DFT results

HSE06 predicts that the (101) surface of Ca5Pd4Ag [P4/mmm] (10.3 Å film) has a calculated band gap Eg of 0.0 eV.
HLE16 gives a RaAg2SiSe4(001) slab [I222] (thickness t = 8.4 Å) an electron affinity of 4.0 eV.
PBEsol predicts that a Mo substitutional on Fe (Mo_Fe) (site 4 of 5) in Fe7Pt3Ni2 [P2/m] (1 out of 14) has a unit-cell parameter a of 5.147 angstrom, a unit-cell parameter b of 3.717 angstrom, a c lattice constant of 8.150 angstrom, an average nearest-neighbor distance at the 12-coordinate dopant site of 2.610 angstrom and a per-atom volume change ΔV/V0 of 0.884 %.
HISS gives Mg4RhCu3 [P4/mmm] an average DOS within approximately ±0.4 eV of the Fermi level of 0.317 states/eV per atom.
r2SCAN gives a Cd substitutional on Zn (Cd_Zn) (site 2 of 3) in Ca2Zn4Ga3Al [P-4m2] (1 out of 16) an average DOS within approximately ±0.4 eV of the Fermi level of 0.320 states/eV per atom.
PBEsol predicts that a neutral vacant In site (Va_In) in silver indium sulfide [R3m] (28-atom host supercell, chemical potentials taken from the elemental phases) has a formation enthalpy of 3.5 eV.
BEEF-vdW gives MoFeRh14 [P4/mmm] an average DOS within approximately ±0.4 eV of the Fermi level of 1.244 states/eV per atom, a spin polarisation in the vicinity of the Fermi level of 2.81 % and a maximum atom-resolved spin moment of 3.008 μ_B.
PBEsol gives the (100) surface of LaCoSi3 [I4mm] (8.3 Å film) a workfunction of 4.0 eV.
rVV10 gives a neutral vacant S site (Va_S) (site 2 of 4) in Ta2WVS8 [Imm2] (supercell size: 24 atoms) an average DOS within approximately ±0.4 eV of the Fermi level of 0.571 states/eV per atom.
LDA predicts that an In substitutional on Zn (In_Zn) in MgNi4Zn [F-43m] (1 out of 4) (remark: doubtful: it includes the strain energy of another functional's geometry) has a substitution energy of -0.1 eV.
r2SCAN predicts that BaSrFe2Rh2P4 [C222] has a mean separation ⟨d⟩ between strontium and its 22 closest neighbors of 3.608 angstrom.
r2SCAN predicts that Tl2ZrBr6 [C2/m] has a calculated maximum gap around the Fermi energy of 2.896 eV and a calculated energy separation between the highest filled and lowest empty states of 2.896 eV.
r2SCAN gives a B2 LiTl(110) slab (thickness t = 12.1 Å) a workfunction of 3.6 eV.
r2SCAN predicts that the neutral Bi self-interstitial (Bi_i) in Sc6BiO12 [R-3] (supercell size: 38 atoms) (remark: doubtful: the average over energy may be far from the value at the Fermi level itself, and can even change the other way) has an average DOS within approximately ±0.4 eV of the Fermi level of 0.070 states/eV per atom.
HSE06 gives the (0001) surface of Mg4Au2Sn [R-3m] (7.7 Å film) (remark: doubtful: it includes the strain energy of another functional's geometry) a γ_surf of 0.8 J m⁻².
r2SCAN predicts that a Bi substitutional on Ni (Bi_Ni) in L12 Ni3Fe [Pm-3m] (1 out of 24) has an average DOS within approximately ±0.4 eV of the Fermi level of 0.730 states/eV per atom, a spin polarisation in the vicinity of the Fermi level of -61.52 % and a maximum atom-resolved spin moment of 3.162 μ_B.
PBEsol+DMFT predicts that Cu3FeSe4 [P-43m] has a largest screened d-shell local moment in the paramagnetic phase of 2.417 μ_B and a largest equal-time local magnetic moment of any d shell of 2.740 μ_B.
HISS gives a HgZn2SSe2(010) slab [Cm] (thickness t = 4.0 Å) a calculated band gap Eg of 3.2 eV.
HSE06 gives a Ti3Au5(110) slab [P4/mmm] (thickness t = 7.2 Å) a net spin moment of 0.6 Bohr magnetons per atom.
r2SCAN predicts that a Tl2HSBr(100) slab [P21/m] (thickness t = 6.0 Å) has a γ_surf of 0.1 J m⁻².
TASK gives the (100) surface of Cd2ZnSeTe2 [I-4m2] (6.6 Å film) a calculated band gap Eg of 2.5 eV.
PBEsol predicts that a Ga4AlAs4Sb(11-20) slab [R3m] (thickness t = 8.1 Å) has an electron affinity of 4.1 eV.
r2SCAN+SOC gives a Bi substitutional on S (Bi_S) (site 3 of 4) in HfZr2TaS8 [C2/m] (1 out of 16) (remark: doubtful: it includes the strain energy of another functional's geometry) a substitution energy of 3.2 eV.
HSE06 predicts that Ir2InGa [P4/mmm] has a calculated band gap Eg of 0.0 eV.
r2SCAN gives a Sr2ZnGa2(010) slab [C2/m] (thickness t = 9.4 Å) an average DOS within approximately ±0.2 eV of the Fermi level of 0.565 states/eV per atom.
r2SCAN+rVV10 predicts that NiV2F12 [P-1] has a ΔHf of -2.8 eV atom⁻¹.
PBEsol predicts that Hf3Ta2NbC6 [Pmm2] has an average DOS within approximately ±0.4 eV of the Fermi level of 0.260 states/eV per atom.
PBEsol gives a neutral Cu-on-Ga antisite (Cu_Ga) (site 1 of 2) in CuGa5Te8 [P-42m] (28-atom host supercell, chemical potentials taken from the elemental phases) a formation enthalpy of 0.7 eV.
PBEsol predicts that a Ga4BP4Sb(11-20) slab [R3m] (thickness t = 7.6 Å) has a calculated minimum direct energy gap of 0.576 eV.
PET-OMat-S (machine-learned potential) gives La3Ni4InGa [Cm] a bulk modulus B of 74 GPa.
PBEsol gives a neutral Zr-on-Rh antisite (Zr_Rh) in MgZrRuRh [P4mm] (supercell size: 32 atoms) an average DOS within approximately ±0.4 eV of the Fermi level of 0.445 states/eV per atom.
r2SCAN gives a Te substitutional on P (Te_P) in Ga3N2P [Imm2] (1 out of 5) a unit-cell parameter a of 3.434 angstrom, a unit-cell parameter b of 10.38 angstrom, a c lattice constant of 4.823 angstrom, an average nearest-neighbor distance at the 4-coordinate dopant site of 2.565 angstrom and a per-atom volume change ΔV/V0 of 2.948 %.